DFT results

Within HSE06 hybrid DFT, CuPtPaSi2 [I-4m2, tetragonal] is found to have a computed bandgap of 0.00 eV.

EuNa4Ge2S6 [C2, monoclinic] was studied in HSE06 hybrid DFT, where its computed bandgap equals 2.52 eV. In experiments on EuNa4Ge2S6 (monoclinic), the band gap is 2.15 eV.

ZrLi2Cs2Te4 [C222, orthorhombic] was studied in HSE06 hybrid DFT, where its computed bandgap equals 2.38 eV.

InVSe2 [P-6m2] was studied in HSE06 hybrid DFT, where its computed bandgap equals 0.00 eV.

Within HSE06 hybrid DFT, TlHCl2 [I4/mcm, tetragonal] is found to have a computed bandgap of 3.48 eV.

IrNiYGe2 [P4/nmm, tetragonal] was studied in HSE06 hybrid DFT, where its computed bandgap equals 0.00 eV.

Within HSE06 hybrid DFT, BiAg2Cl5 [C2/c, monoclinic] is found to have a computed bandgap of 3.21 eV.

B2 RhLu was studied in r2SCAN meta-GGA, where its computed bandgap equals 0.00 eV.

Within r2SCAN meta-GGA, BaMo3O10 [P21/c] is found to have a computed bandgap of 2.75 eV.

Within HSE06 hybrid DFT, ErSmTl2S4 [P2/m, monoclinic] (remark: 4f levels left out) is found to have a computed bandgap of 1.99 eV.

Within HSE06 hybrid DFT, Sn2TiBa3O9 [P-3m1, trigonal] is found to have a computed bandgap of 4.33 eV.

Within HSE06 hybrid DFT, BaSr4Te5 [I4/mmm] is found to have a computed bandgap of 2.33 eV.

Within HSE06 hybrid DFT, BiBa4OTe [Cmcm, orthorhombic] is found to have a computed bandgap of 0.00 eV.

Within HSE06 hybrid DFT, ZrS2Br12 [R-3m, rhombohedral] is found to have a computed bandgap of 2.59 eV.

Within HSE06 hybrid DFT, W2EuRbO8 [C2/c, monoclinic] is found to have a computed bandgap of 3.33 eV.

Within r2SCAN+rVV10, Pu3PaNa3Te8 [R-3m, rhombohedral] is found to have a computed bandgap of 0.25 eV.

NaLi2ICl6 [P1] was studied in HSE06 hybrid DFT, where its computed bandgap equals 3.14 eV.

Within HSE06 hybrid DFT, Fe3VSb2P6O24 [P1, triclinic] is found to have a computed bandgap of 2.47 eV.

SnRb2SbH [P2_1/m, monoclinic] was studied in HSE06 hybrid DFT, where its computed bandgap equals 0.93 eV.

Within HSE06 hybrid DFT, YLaSb2 [R-3m, rhombohedral] is found to have a computed bandgap of 0.00 eV.

Ba2GeTe5 [Cm] was studied in HSE06 hybrid DFT, where its computed bandgap equals 0.65 eV.

Ir2Sr2Si [C2/c, monoclinic] was studied in r2SCAN meta-GGA, where its computed bandgap equals 0.00 eV.

Within HSE06 hybrid DFT, UMgF6 [Fm-3m, cubic] is found to have a computed bandgap of 3.61 eV.

RaPoO3 [P2_1/m, monoclinic] was studied in HSE06 hybrid DFT, where its computed bandgap equals 2.88 eV.